Calculated properties

[GGA-PBEsol] CuIn3P2Se2 in P-4m2: volume = 24.8 Å³ per atom
[EAM (force field)] Co3NiAl8 in Pm-3m: volume = 14.9 Å³ per atom